DFT results

Within DFT-PBEsol, the band of the rock of NH2 bonded to Si (the higher in wavenumber of 2 such; one mode per cell) at the reacting site after the step N-H* + HfCp(NMe2)3 → N-Hf(C5H5)(NMe2)2* + HNMe2 on β-Si3N4(0001) surface terminated with 6.0 NH2 and 6.0 NH per nm² (A_cell = 1.5 nm²) (remark: not checked against measurements; the product may have lower forms; rough, from few k-points) is found to have an infrared intensity per cell, sum of the two in-plane polarizations of 99 km/mol.
The band of the bend of OH bonded to Hf (mixed with the torsion of OH bonded to Si; one mode per cell) at the reacting site after the step O-HfCl3* + H2O → O-HfCl2(OH)* + HCl (earlier: HfCl4 binds at O-H and loses Cl as HCl) on OH-terminated α-cristobalite SiO2(101) with 4.9 single Si-OH groups per nm² (A_cell = 1.6 nm²) was studied in DFT-PBEsol (remark: not checked against measurements; the product may have lower forms; rough, from few k-points), where its infrared intensity per cell, sum of the two in-plane polarizations equals 160 km/mol.